Within DFT-r2SCAN, Zr3MoW2Si3 (Amm2) is found to have an average volume per atom of 16.8 A^3/atom.